Computed values

Crystal & Space group & Method & E$_{form}$ [eV/atom] \\
\hline
Sc$_4$RhCo$_2$Mg & R$\bar{3}$m, No. 166 & r2SCAN meta-GGA & -0.36 \\